Simulation summary

Calculations on manganese at the cobalt position in Fe7Co (space group Im-3m, no. 229) (1/4 substitution) with GGA-PBE yield a near-Fermi-level density of states (DOS, window half-width ≈ 0.4 eV) of 0.825 states/eV per atom, a DOS spin polarization near EF of 18.37 %, a total magnetic moment per cell of 71.65 Bohr magnetons and a maximum local spin moment of 2.499 Bohr magnetons.
With GGA-PBEsol, we obtain for delta-tungsten mononitride (space group P-6m2, no. 187) a near-Fermi-level density of states (DOS, window half-width ≈ 0.4 eV) of 0.505 states/eV per atom.
With DFT-LDA, we obtain for a neutral silicon-on-nickel antisite defect in CoNiSi4 (space group P4/mmm, no. 123) (calculated in a cell of 24 atoms) a near-Fermi-level density of states (DOS, window half-width ≈ 0.4 eV) of 0.264 states/eV per atom.
Calculations on a neutral lutetium vacancy in Lu2FeAl3 (space group R-3m, no. 166) (calculated in a cell of 24 atoms) with GGA-PBE yield a near-Fermi-level density of states (DOS, window half-width ≈ 0.4 eV) of 0.775 states/eV per atom, a DOS spin polarization near EF of -17.68 % and a maximum local spin moment of 2.080 Bohr magnetons.
Calculations on a neutral antimony vacancy in ordered NiAs0.5Sb0.5 (space group P-6m2, no. 187) (calculated in a cell of 32 atoms) with r²SCAN yield a near-Fermi-level density of states (DOS, window half-width ≈ 0.4 eV) of 0.538 states/eV per atom.
Calculations on In3AsSb2 (space group P3m1, no. 156) with GGA-PBEsol (remark: doubtful) yield a near-Fermi-level density of states (DOS, window half-width ≈ 0.4 eV) of 0.059 states/eV per atom.
Calculations on ordered Zr0.5Ti0.5Si2 (space group Pm, no. 6) with r2SCAN+rVV10 yield a near-Fermi-level density of states (DOS, window half-width ≈ 0.4 eV) of 0.242 states/eV per atom.
Calculations on FePt2Ni (space group P4/mmm, no. 123) with GGA-PBEsol yield a near-Fermi-level density of states (DOS, window half-width ≈ 0.4 eV) of 0.913 states/eV per atom, a DOS spin polarization near EF of -45.08 % and a maximum local spin moment of 3.147 Bohr magnetons.